Calculated properties

Q: What does r2SCAN give for the Zn 2p core level of orthorhombic ZnGeN2 [Pna21] (reference: zinc, in space group 194)?
A: The BE relative to the VBM is 1020.09 eV, the core-electron binding energy shift (ΔCEBE) is -1.71 eV, the initial-state component of the XPS chemical shift is -3.15 eV and the screening contribution to the core-level shift is 1.45 eV.

Q: What does HSE06 give for the O 1s level in lithium niobate-type zinc metagermanate?
A: The BE relative to the VBM is 527.19 eV.

Task: estimate the HSE06 result for the Mn 2p3/2 level in trigonal K2BaMnV2O8 [P-3m1].
Answer: BE relative to the VBM 637.67 eV

Q: What does r2SCAN give for the Te 3d level in tetragonal bismuth oxytelluride (Bi2O2Te) [I4/mmm] (reference: NiTe2, in space group 164)?
A: The BE relative to the VBM is 571.68 eV, the core-electron binding energy shift (ΔCEBE) is -0.94 eV, the initial-state component of the XPS chemical shift is -1.52 eV and the screening contribution to the core-level shift is 0.58 eV.

Q: What does r2SCAN give for the Ba 3d level in cubic Ba2ZrTiO6 [Fm-3m] (reference: barium, in space group 229)?
A: The BE relative to the VBM is 777.61 eV, the core-electron binding energy shift (ΔCEBE) is -2.89 eV, the initial-state component of the XPS chemical shift is -4.64 eV and the screening contribution to the core-level shift is 1.75 eV.

Task: estimate the r2SCAN result for the N 1s level in wurtzite-derived Mg2PN3 (reference: TiN, in space group 225).
Answer: BE relative to the VBM 395.96 eV, core-electron binding energy shift (ΔCEBE) -1.21 eV, initial-state component of the XPS chemical shift -2.87 eV and screening contribution to the core-level shift 1.66 eV

Task: estimate the r2SCAN result for the Se 3d level in hexagonal K6CoSe4 [P63mc] (reference: 2H-NbSe2, in space group 194).
Answer: BE relative to the VBM 52.81 eV, core-electron binding energy shift (ΔCEBE) -0.29 eV, initial-state component of the XPS chemical shift -1.33 eV and screening contribution to the core-level shift 1.04 eV

Task: estimate the r2SCAN+U result for the V 2p3/2 level in orthorhombic SrV3O7 [Pnma].
Answer: BE relative to the VBM 516.92 eV

Task: estimate the r2SCAN result for the Ti 2p level in double perovskite Ca2TiSiO6 (reference: titanium, in space group 194).
Answer: BE relative to the VBM 455.96 eV, core-electron binding energy shift (ΔCEBE) 2.16 eV, initial-state component of the XPS chemical shift 0.23 eV and screening contribution to the core-level shift 1.93 eV

Q: What does HSE06 give for the Cu 2p3/2 level in tetragonal SrCu2O2 [I41/amd]?
A: The BE relative to the VBM is 929.58 eV.

Task: estimate the r2SCAN result for the B 1s level in chalcopyrite CuBS2 (reference: ZrB2, in space group 191).
Answer: BE relative to the VBM 190.15 eV, core-electron binding energy shift (ΔCEBE) 2.25 eV, initial-state component of the XPS chemical shift 1.92 eV and screening contribution to the core-level shift 0.33 eV

Q: What does r2SCAN give for the Si 2p level in tetragonal MgZnSi2P4 [I-4] (reference: silicon, in space group 227)?
A: The BE relative to the VBM is 99.68 eV, the core-electron binding energy shift (ΔCEBE) is 0.89 eV, the initial-state component of the XPS chemical shift is 0.67 eV and the screening contribution to the core-level shift is 0.22 eV.

Task: estimate the HSE06 result for the P 2p3/2 level in cubic Ga8As7P [F-43m].
Answer: BE relative to the VBM 128.36 eV

Task: estimate the r2SCAN+U result for the O 1s core level of NiO [Fm-3m].
Answer: BE relative to the VBM 528.66 eV

Q: What does HSE06 give for the O 1s level in double perovskite tricalcium tungstate?
A: The BE relative to the VBM is 526.23 eV.

Task: estimate the r2SCAN result for the Te 3d level in tetragonal BaAgTeF [P4/nmm] (reference: NiTe2, in space group 164).
Answer: BE relative to the VBM 572.24 eV, core-electron binding energy shift (ΔCEBE) -0.38 eV, initial-state component of the XPS chemical shift -1.41 eV and screening contribution to the core-level shift 1.03 eV